Calculated properties

HSE06 hybrid DFT predicts that K₂AuAs [Cmcm] has a calculated direct band gap of 1.58 eV and a calculated E_g^SOC of 1.44 eV. HSE06 hybrid DFT gives K₃Sc₃Po₂Se₄ [C2/m] a calculated direct band gap of 2.42 eV and a calculated E_g^SOC of 1.37 eV. HSE06 hybrid DFT predicts that CaAl₂Se₄ [I4̄] has a calculated direct band gap of 4.04 eV and a calculated E_g^SOC of 3.95 eV. HSE06 hybrid DFT gives Sr4SiTeSe [I212121] a calculated direct band gap of 1.35 eV and a calculated E_g^SOC of 1.34 eV. HSE06 hybrid DFT predicts that CrTeO₆ [P2₁] has a calculated direct band gap of 2.99 eV and a calculated E_g^SOC of 2.95 eV. HSE06 hybrid DFT predicts that HfZrNi₂Ge₂ [P4̄m2] has a calculated direct band gap of 0.77 eV and a calculated E_g^SOC of 0.73 eV. BEEF-vdW predicts that Zn₂PtO₄ [Cm] has a calculated direct band gap of 1.45 eV. HSE06 hybrid DFT predicts that BiIrMo3O12 [P21/c] has a calculated direct band gap of 2.91 eV. r2SCAN+U gives La₄Zn₃O₉ [Pnma] a calculated direct band gap of 2.26 eV. r2SCAN+rVV10 gives Zn₅Ga₁₀Se₁₂S₈ [I4̄2m] a calculated direct band gap of 1.80 eV. r2SCANh predicts that NaZn₅V₅O₁₇(SO₄) [P1] has a calculated direct band gap of 3.75 eV and an E_compound − E_competing phases of 32 meV/atom. r2SCAN meta-GGA gives rutile SnO2 [P42/mnm] a calculated direct band gap of 1.77 eV. As measured, SnO2 (P42/mnm) has a band gap of 3.54 eV. r2SCAN meta-GGA gives KAs₃O₆ [Pa3̄] (non-spin-polarized) a calculated direct band gap of 2.00 eV. r2SCAN meta-GGA predicts that CoVO₄ [Cmcm] has a calculated direct band gap of 1.23 eV. HSE06 hybrid DFT predicts that SrCaYRuO₆ [Pc] has a calculated direct band gap of 2.83 eV. HSE06 hybrid DFT gives Y2CdSe4 [Pnma] a calculated direct band gap of 2.72 eV and a calculated E_g^SOC of 2.58 eV. HSE06 hybrid DFT gives IrSiS [P2₁/c] a calculated direct band gap of 1.97 eV and a calculated E_g^SOC of 1.78 eV. HSE06 hybrid DFT gives KH₂S₃ [P1] a calculated direct band gap of 3.41 eV. HSE06 hybrid DFT gives BaThS₃ [Pnma] a calculated direct band gap of 3.72 eV and a calculated E_g^SOC of 3.50 eV. HSE06 hybrid DFT predicts that CuMg₂ScTe₄ [I4̄] has a calculated direct band gap of 2.71 eV. HSE06 hybrid DFT gives AlNbO3 [P-6m2] a calculated direct band gap of 2.49 eV and a calculated E_g^SOC of 1.89 eV. r2SCAN meta-GGA predicts that AgCu2TaTe2S2 [Cmm2] has a calculated direct band gap of 1.90 eV. r2SCAN+rVV10 predicts that Hg₂ZnMnTe₄ [I4̄2m] has a calculated direct band gap of 0.75 eV. HSE06 hybrid DFT gives Cs₇Ga₉S₁₆ [P2] a calculated direct band gap of 3.66 eV and a calculated E_g^SOC of 3.53 eV. HSE06 hybrid DFT predicts that PtGe₂Te₂I₂Cl₂ [P3̄m1] has a calculated direct band gap of 1.19 eV and a calculated E_g^SOC of 0.72 eV. r2SCAN meta-GGA gives ZnIn2GeN4 [I-42m] a calculated direct band gap of 0.77 eV. r2SCAN meta-GGA predicts that MgThGe₃O₉ [R3̄] has a calculated direct band gap of 5.27 eV. HSEsol gives Ag₂AlBO₄ [I4̄] a calculated direct band gap of 2.80 eV, a theoretical density of 6.22 g/cm^3 and an E_compound − E_competing phases of 70 meV/atom. HSE06 hybrid DFT predicts that emplectite BiCuS₂ has a calculated direct band gap of 1.49 eV. Experimentally, it has a band gap of 1.65 eV. HSE06 hybrid DFT predicts that orthorhombic CaGe₂O₅ has a calculated direct band gap of 4.89 eV, a calculated E_g^SOC of 4.89 eV, a theoretical density of 5.07 g/cm^3 and an E_compound − E_competing phases of 5 meV/atom. Measurements on CaGe2O5 (phase not stated) find a density of 4.86 g/cm³. HSEsol gives BiMgZnVO₆ [Ama2] a calculated direct band gap of 4.53 eV, a theoretical density of 5.71 g/cm^3 and an E_compound − E_competing phases of 27 meV/atom. HSE06 hybrid DFT predicts that Li₂CuSiS₄ [Pmn2₁] has a calculated direct band gap of 1.27 eV.